* Al<sub>3</sub>Se<sub>8</sub>Tl<sub>5</sub> (P-42m, No. 111): r2SCAN+rVV10 thallium 6s occupation number per atom 1.7, occupied Tl 6s band centre relative to the VBM -4.82 eV, thallium 6p occupation number per atom 1.1, aluminum 3p occupation number per atom 1.6, selenium 4p occupation number per atom 4.6, occupied Se 4p band centre relative to the VBM -2.30 eV
* Ce<sub>2</sub>Pd<sub>21</sub>Si<sub>6</sub> (Fm-3m, No. 225): DFT (r2SCAN) silicon 3p occupation number per atom 2.8, centre of gravity of the occupied Si 3p states with respect to the Fermi energy -4.39 eV
* Sn<sub>5</sub>Te<sub>7</sub> (C2/m, No. 12): r2SCAN+rVV10 tin 5s occupation number per atom 1.7, centre of gravity of the occupied Sn 5s states with respect to the Fermi energy -6.72 eV, tin 5p occupation number per atom 2.1, tellurium 5s occupation number per atom 1.8, centre of gravity of the occupied Te 5s states with respect to the Fermi energy -11.16 eV, tellurium 5p occupation number per atom 4.3
* GeLa<sub>2</sub>Ni (P2<sub>1</sub>/m, No. 11): DFT (r2SCAN) germanium 4s occupation number per atom 1.4, centre of gravity of the occupied Ge 4s states with respect to the Fermi energy -8.30 eV, germanium 4p occupation number per atom 3.0, centre of gravity of the occupied Ge 4p states with respect to the Fermi energy -2.12 eV
* In<sub>2</sub>PdRu (P4/mmm, No. 123): DFT (r2SCAN) ruthenium 4d occupation number per atom 7.6, centre of gravity of the occupied Ru 4d states with respect to the Fermi energy -1.91 eV, palladium 4d occupation number per atom 9.4, centre of gravity of the occupied Pd 4d states with respect to the Fermi energy -3.46 eV, indium 5s occupation number per atom 0.9, centre of gravity of the occupied In 5s states with respect to the Fermi energy -6.85 eV
* Ag<sub>2</sub>Al<sub>3</sub>Au<sub>8</sub> (Cmmm, No. 65): DFT (r2SCAN) silver 4d occupation number per atom 9.9, centre of gravity of the occupied Ag 4d states with respect to the Fermi energy -4.46 eV, gold 5d occupation number per atom 9.7, centre of gravity of the occupied Au 5d states with respect to the Fermi energy -5.08 eV, aluminum 3p occupation number per atom 2.4, centre of gravity of the occupied Al 3p states with respect to the Fermi energy -4.87 eV
* CuHfS<sub>5</sub>Sn<sub>2</sub> (Cmc2<sub>1</sub>, No. 36): DFT (r2SCAN) copper 3d occupation number per atom 9.6, centre of gravity of the occupied Cu 3d states with respect to the Fermi energy -2.24 eV, hafnium 5d occupation number per atom 2.7, tin 5s occupation number per atom 1.8, centre of gravity of the occupied Sn 5s states with respect to the Fermi energy -5.51 eV, tin 5p occupation number per atom 1.7
* Cs2Ce3S6 (C2/m): r2SCAN+rVV10 cesium 5p occupation number per atom 6.0, centre of gravity of the occupied Cs 5p states with respect to the Fermi energy -8.87 eV, cerium 5d occupation number per atom 1.9, cerium 4f occupation number per atom 1.1, centre of gravity of the occupied Ce 4f states with respect to the Fermi energy -0.65 eV, sulfur 3p occupation number per atom 4.7
* FeSn<sub>6</sub>Y<sub>2</sub> (Cmmm, No. 65): DFT (r2SCAN) tin 5p occupation number per atom 2.7, centre of gravity of the occupied Sn 5p states with respect to the Fermi energy -2.96 eV
* C<sub>4</sub>H<sub>5</sub>CdN<sub>3</sub>O<sub>6</sub> (P2<sub>1</sub>/c, No. 14): r2SCAN+rVV10 cadmium 4d occupation number per atom 10, occupied Cd 4d band centre relative to the VBM -5.57 eV, carbon 2p occupation number per atom 2.1, occupied C 2p band centre relative to the VBM -5.82 eV, oxygen 2p occupation number per atom 4.9, occupied O 2p band centre relative to the VBM -2.87 eV
* C<sub>22</sub>H<sub>14</sub>Cl<sub>2</sub>O (Pc, No. 7): r2SCAN+rVV10 chlorine 3p occupation number per atom 5.1, occupied Cl 3p band centre relative to the VBM -3.79 eV
* Hf<sub>2</sub>N<sub>4</sub>Th (Cmcm, No. 63): DFT (r2SCAN) nitrogen 2p occupation number per atom 4.1, centre of gravity of the occupied N 2p states with respect to the Fermi energy -2.57 eV
* Ge<sub>3</sub>La<sub>2</sub>Ni<sub>4</sub>Sb (P-4m2, No. 115): DFT (r2SCAN) germanium 4s occupation number per atom 1.4, centre of gravity of the occupied Ge 4s states with respect to the Fermi energy -8.80 eV, germanium 4p occupation number per atom 3.0, centre of gravity of the occupied Ge 4p states with respect to the Fermi energy -3.13 eV, antimony 5s occupation number per atom 1.5, centre of gravity of the occupied Sb 5s states with respect to the Fermi energy -10.24 eV
* CeFe₂Al₈ (#55): DFT (r2SCAN) cerium 5d occupation number per atom 2.5, centre of gravity of the occupied Ce 5d states with respect to the Fermi energy -2.84 eV, cerium 4f occupation number per atom 1.2, centre of gravity of the occupied Ce 4f states with respect to the Fermi energy -0.44 eV, iron 3d occupation number per atom 7.1, centre of gravity of the occupied Fe 3d states with respect to the Fermi energy -2.04 eV
* TiW (P4/nmm, No. 129): DFT (r2SCAN) titanium 3d occupation number per atom 2.9, centre of gravity of the occupied Ti 3d states with respect to the Fermi energy -1.40 eV, tungsten 5d occupation number per atom 5.1, centre of gravity of the occupied W 5d states with respect to the Fermi energy -2.22 eV
* Ni<sub>3</sub>Rh<sub>3</sub>Ti<sub>2</sub> (Pmmm, No. 47): DFT (r2SCAN) titanium 3d occupation number per atom 2.8, centre of gravity of the occupied Ti 3d states with respect to the Fermi energy -2.56 eV, nickel 3d occupation number per atom 8.8, centre of gravity of the occupied Ni 3d states with respect to the Fermi energy -1.99 eV, rhodium 4d occupation number per atom 8.3, centre of gravity of the occupied Rh 4d states with respect to the Fermi energy -2.97 eV
* Ac<sub>3</sub>K<sub>4</sub>PuS<sub>8</sub> (R-3m, No. 166): r2SCAN+rVV10 plutonium 5f occupation number per atom 5.3, occupied Pu 5f band centre relative to the VBM -0.59 eV, sulfur 3p occupation number per atom 4.8, occupied S 3p band centre relative to the VBM -2.34 eV
* Bi<sub>5</sub>In<sub>4</sub> (C2/m, No. 12): r2SCAN+rVV10 indium 5s occupation number per atom 1.3, centre of gravity of the occupied In 5s states with respect to the Fermi energy -5.10 eV, indium 5p occupation number per atom 1.8, bismuth 6s occupation number per atom 1.8, centre of gravity of the occupied Bi 6s states with respect to the Fermi energy -10.78 eV, bismuth 6p occupation number per atom 3.1
* BaRu2Ge2 (I4/mmm): DFT (r2SCAN) barium 5p occupation number per atom 6.0, centre of gravity of the occupied Ba 5p states with respect to the Fermi energy -13.29 eV, ruthenium 4d occupation number per atom 7.6, centre of gravity of the occupied Ru 4d states with respect to the Fermi energy -2.05 eV, germanium 4s occupation number per atom 1.5, centre of gravity of the occupied Ge 4s states with respect to the Fermi energy -8.80 eV
* Y6Ge2SbTe3 (C2/m): r2SCAN+rVV10 yttrium 4d occupation number per atom 2.0, germanium 4s occupation number per atom 1.4, centre of gravity of the occupied Ge 4s states with respect to the Fermi energy -8.25 eV, germanium 4p occupation number per atom 3.3, centre of gravity of the occupied Ge 4p states with respect to the Fermi energy -1.82 eV, antimony 5s occupation number per atom 1.5
* Br<sub>11</sub>InPb<sub>5</sub> (C2/m, No. 12): r2SCAN+rVV10 lead 6s occupation number per atom 2.0, occupied Pb 6s band centre relative to the VBM -6.57 eV, lead 6p occupation number per atom 1.4, indium 5s occupation number per atom 2.0, occupied In 5s band centre relative to the VBM -2.62 eV, indium 5p occupation number per atom 0.7
* IrPdPtRu (P4mm, No. 99): DFT (r2SCAN) platinum 5d occupation number per atom 8.9, centre of gravity of the occupied Pt 5d states with respect to the Fermi energy -3.66 eV
* C<sub>8</sub>H<sub>4</sub>Br<sub>6</sub> (P2<sub>1</sub>/c, No. 14): r2SCAN+rVV10 carbon 2p occupation number per atom 3.0, hydrogen 1s occupation number per atom 0.7, occupied H 1s band centre relative to the VBM -5.58 eV, bromine 4p occupation number per atom 5.0, occupied Br 4p band centre relative to the VBM -1.89 eV
* Al<sub>3</sub>La<sub>4</sub>O<sub>10</sub> (I4/mmm, No. 139): DFT (r2SCAN) oxygen 2p occupation number per atom 5.0, centre of gravity of the occupied O 2p states with respect to the Fermi energy -6.45 eV
* LaNi<sub>4</sub>Sn<sub>6</sub> (Fmm2, No. 42): DFT (r2SCAN) tin 5s occupation number per atom 1.5, centre of gravity of the occupied Sn 5s states with respect to the Fermi energy -7.76 eV, tin 5p occupation number per atom 2.7, centre of gravity of the occupied Sn 5p states with respect to the Fermi energy -3.56 eV
* Cu<sub>2</sub>In<sub>3</sub>Zr<sub>3</sub> (P-62m, No. 189): DFT (r2SCAN) indium 5p occupation number per atom 2.3, centre of gravity of the occupied In 5p states with respect to the Fermi energy -2.69 eV
* AgCd<sub>2</sub>Cs<sub>3</sub>F<sub>9</sub> (P-3m1, No. 164): DFT (r2SCAN) fluorine 2p occupation number per atom 5.8, centre of gravity of the occupied F 2p states with respect to the Fermi energy -3.01 eV
* BiIn<sub>2</sub>Sn<sub>2</sub> (P-3m1, No. 164): r2SCAN+rVV10 indium 5s occupation number per atom 1.4, centre of gravity of the occupied In 5s states with respect to the Fermi energy -4.49 eV, indium 5p occupation number per atom 1.7, centre of gravity of the occupied In 5p states with respect to the Fermi energy -3.95 eV, tin 5s occupation number per atom 1.7, centre of gravity of the occupied Sn 5s states with respect to the Fermi energy -6.44 eV
* CeClO<sub>4</sub>V (C2/m, No. 12): DFT (r2SCAN) cerium 5d occupation number per atom 1.3, occupied Ce 5d band centre relative to the VBM -3.08 eV, cerium 4f occupation number per atom 0.9, occupied Ce 4f band centre relative to the VBM -1.67 eV, vanadium 3d occupation number per atom 2.9, occupied V 3d band centre relative to the VBM -3.44 eV
* MgMn<sub>5</sub>O<sub>24</sub>P<sub>6</sub>Ti (P1, No. 1): r2SCAN+U oxygen 2p occupation number per atom 5.1, occupied O 2p band centre relative to the VBM -4.36 eV
* Al<sub>4</sub>PtSr (Cmcm, No. 63): DFT (r2SCAN) platinum 5d occupation number per atom 9.1, centre of gravity of the occupied Pt 5d states with respect to the Fermi energy -4.46 eV, aluminum 3p occupation number per atom 2.2, centre of gravity of the occupied Al 3p states with respect to the Fermi energy -3.03 eV
* NbPt<sub>6</sub>Rh<sub>5</sub> (Immm, No. 71): DFT (r2SCAN) niobium 4d occupation number per atom 4.0, centre of gravity of the occupied Nb 4d states with respect to the Fermi energy -3.67 eV, rhodium 4d occupation number per atom 8.2, centre of gravity of the occupied Rh 4d states with respect to the Fermi energy -2.66 eV, platinum 5d occupation number per atom 8.8, centre of gravity of the occupied Pt 5d states with respect to the Fermi energy -3.90 eV